Calculated properties

When the gas-phase electron-impact dissociative ionization As(SH) + e⁻ → SH⁺ + As + 2e⁻ is calculated with ωB97M-V//ωB97X-D3(BJ) (remark: not checked against measurements), the thermochemical onset at 0 K is 12.89 eV.
We ran PBE0-D3(BJ)//ωB97X-D3(BJ) on the CO⁺ + MnBr(CO)<sub>4</sub> + 2e⁻ fragmentation channel of gas-phase MnBr(CO)<sub>5</sub> under electron impact (remark: not checked against measurements) and found that its thermochemical onset at 0 K is 15.25 eV.
When the gas-phase dissociative ionization e⁻ + WOCl4(PMe3) → WOCl4⁺ + PMe3 + 2 e⁻ is calculated with ωB97M-V//ωB97X-D3(BJ) (remark: not checked against measurements), the thermochemical onset at 0 K is 11.45 eV.
We ran PBE0-D3(BJ)//ωB97X-D3(BJ) on dissociative electron capture by Sb(OH)<sub>2</sub> in the gas phase giving Sb(OH) + OH⁻ (remark: not checked against measurements) and found that its thermochemical onset at 0 K is 1.73 eV.
When the gas-phase ion-pair formation e⁻ + GeMe3(OSiMe3) → GeMe3⁺ + OSiMe3⁻ + e⁻ is calculated with PBE0-D3(BJ)//ωB97X-D3(BJ) (remark: not checked against measurements), the thermochemical onset at 0 K is 8.13 eV.
We ran ωB97M-V//ωB97X-D3(BJ) on the gas-phase dissociative electron attachment e⁻ + Sn(NCO)4 → Sn(NCO)3 + NCO⁻ (remark: not checked against measurements) and found that its thermochemical onset at 0 K is 0.08 eV.
We ran r2SCAN-D4//ωB97X-D3(BJ) on the gas-phase dissociative ionization e⁻ + SiMe2(nPr) → SiMe(nPr) + CH3⁺ + 2 e⁻ (remark: not checked against measurements) and found that its thermochemical onset at 0 K is 12.93 eV.
We ran r2SCAN-D4//ωB97X-D3(BJ) on the gas-phase ion-pair formation e⁻ + VOCl2 → VCl2⁺ + O⁻ + e⁻ (remark: not checked against measurements) and found that its thermochemical onset at 0 K is 13.61 eV.
When the gas-phase ion-pair formation e⁻ + Mo(NH2)3 → Mo(NH2)2⁺ + NH2⁻ + e⁻ is calculated with ωB97M-V//ωB97X-D3(BJ) (remark: not checked against measurements), the thermochemical onset at 0 K is 9.77 eV.
We ran r2SCAN-D4//ωB97X-D3(BJ) on the gas-phase electron-impact dissociative ionization CF<sub>3</sub>COF + e⁻ → F⁺ + CF<sub>3</sub>CO + 2e⁻ (parent molecule: trifluoroacetyl fluoride) and found that its thermochemical onset at 0 K is 22.58 eV.
We ran B2GP-PLYP-D3(BJ)//ωB97X-D3(BJ) on the gas-phase dissociative ionization e⁻ + SnCl(OH) → Sn(OH) + Cl⁺ + 2 e⁻ (remark: not checked against measurements) and found that its thermochemical onset at 0 K is 17.02 eV.
When the gas-phase dissociative electron attachment e⁻ + RuMe(CO)2 → RuMe(CO)⁻ + CO is calculated with ωB97M-V//ωB97X-D3(BJ) (remark: not checked against measurements; a ground state's spin is unsure), the thermochemical onset at 0 K is 0.42 eV.
We ran CCSD(T)//ωB97X-D3(BJ) on the gas-phase dissociative ionization e⁻ + SiH2(NCMe) → SiH2 + MeCN⁺ + 2 e⁻ (NCMe: acetonitrile) (remark: not checked against measurements) and found that its thermochemical onset at 0 K is 12.96 eV.
When the gas-phase dissociative ionization e⁻ + AlCl3(thf) → AlCl2(thf)⁺ + Cl + 2 e⁻ (thf: tetrahydrofuran) is calculated with PBE0-D3(BJ)//ωB97X-D3(BJ) (remark: not checked against measurements), the thermochemical onset at 0 K is 10.96 eV.
We ran B2GP-PLYP-D3(BJ)//ωB97X-D3(BJ) on the gas-phase electron-impact dissociative ionization AlFI<sub>2</sub> + e⁻ → F⁺ + AlI<sub>2</sub> + 2e⁻ (remark: not checked against measurements) and found that its thermochemical onset at 0 K is 23.75 eV.
When e + AsO(OH) → OH + AsO+ + 2e (dissociative ionization, gas phase) is calculated with r2SCAN-D4//ωB97X-D3(BJ) (remark: not checked against measurements), the thermochemical onset at 0 K is 12.41 eV.
When dissociative electron attachment to gas-phase NbOF<sub>2</sub> yielding NbF<sub>2</sub>⁻ + O is calculated with CCSD(T)//ωB97X-D3(BJ) (remark: not checked against measurements; some of this molecule's thresholds have a large triples correction), the thermochemical onset at 0 K is 6.22 eV.
When the gas-phase ion-pair formation e⁻ + SiF(OEt) → Si(OEt)⁺ + F⁻ + e⁻ is calculated with PBE0-D3(BJ)//ωB97X-D3(BJ) (remark: not checked against measurements), the thermochemical onset at 0 K is 9.29 eV.
We ran r2SCAN-D4//ωB97X-D3(BJ) on the gas-phase dissociative ionization e⁻ + SbH2(vinyl) → SbH(vinyl) + H⁺ + 2 e⁻ (remark: not checked against measurements) and found that its thermochemical onset at 0 K is 16.22 eV.
We ran r2SCAN-D4//ωB97X-D3(BJ) on the gas-phase dissociative ionization e⁻ + ZnEt2(py) → ZnEt(py)⁺ + C2H5 + 2 e⁻ (py: pyridine) (remark: not checked against measurements) and found that its thermochemical onset at 0 K is 7.21 eV.
We ran CCSD(T)//ωB97X-D3(BJ) on the gas-phase dissociative ionization e⁻ + AlCl2(SMe) → AlCl2⁺ + SMe + 2 e⁻ (remark: not checked against measurements) and found that its thermochemical onset at 0 K is 11.64 eV.
When the gas-phase dissociative ionization e⁻ + SnH2Et2 → SnH2Et⁺ + C2H5 + 2 e⁻ is calculated with PBE0-D3(BJ)//ωB97X-D3(BJ) (remark: not checked against measurements), the thermochemical onset at 0 K is 9.61 eV.
We ran ωB97M-V//ωB97X-D3(BJ) on the gas-phase EI fragmentation CrF<sub>4</sub> + e⁻ → [CrF<sub>3</sub>]⁺ + F + 2e⁻ (remark: not checked against measurements) and found that its thermochemical onset at 0 K is 15.14 eV.
We ran B2GP-PLYP-D3(BJ)//ωB97X-D3(BJ) on the gas-phase dissociative electron attachment e⁻ + GeMe3(NEt2) → GeMe2(NEt2)⁻ + CH3 (remark: not checked against measurements) and found that its thermochemical onset at 0 K is 1.96 eV.
We ran CCSD(T)//ωB97X-D3(BJ) on the gas-phase dissociative ionization e⁻ + Rh(PMe3) → Rh + PMe3⁺ + 2 e⁻ (remark: not checked against measurements; a ground state's spin is unsure; an atom's spin-orbit lowering may be too small) and found that its thermochemical onset at 0 K is 10.11 eV.
When the gas-phase DEA pathway from NHBr<sub>2</sub> to Br plus a NHBr⁻ ion consisting of weakly bound subunits is calculated with B2GP-PLYP-D3(BJ)//ωB97X-D3(BJ) (remark: not checked against measurements), the thermochemical onset at 0 K is -0.05 eV.
When the gas-phase dissociative ionization e⁻ + InMe3(NMe3) → InMe3⁺ + NMe3 + 2 e⁻ is calculated with PBE0-D3(BJ)//ωB97X-D3(BJ) (remark: not checked against measurements), the thermochemical onset at 0 K is 8.67 eV.
We ran PBE0-D3(BJ)//ωB97X-D3(BJ) on the gas-phase dissociative ionization e⁻ + Sn(SH)2 → Sn(SH) + SH⁺ + 2 e⁻ (remark: not checked against measurements) and found that its thermochemical onset at 0 K is 13.46 eV.
When the gas-phase ion-pair formation e⁻ + PO(OMe)2 → PO(OMe)⁻ + OCH3⁺ (rearranged) + e⁻ is calculated with CCSD(T)//ωB97X-D3(BJ) (remark: not checked against measurements), the thermochemical onset at 0 K is 8.78 eV.
We ran PBE0-D3(BJ)//ωB97X-D3(BJ) on the gas-phase dissociative ionization e⁻ + MoCp(allyl)(CO) → MoCp(CO) + allyl⁺ + 2 e⁻ (remark: not checked against measurements; a ground state's spin is unsure) and found that its thermochemical onset at 0 K is 11.49 eV.
We ran CCSD(T)//ωB97X-D3(BJ) on the gas-phase electron-impact dissociative ionization SiFClBrI + e⁻ → F⁺ + SiClBrI + 2e⁻ (remark: not checked against measurements) and found that its thermochemical onset at 0 K is 23.75 eV.
We ran B2GP-PLYP-D3(BJ)//ωB97X-D3(BJ) on the gas-phase dissociative electron attachment e⁻ + WO2H2 → WO2H + H⁻ (remark: not checked against measurements) and found that its thermochemical onset at 0 K is 2.91 eV.